Computed values

[r2SCAN+rVV10] HfO(CO3) (space group #187): computed least direct gap = 4.67 eV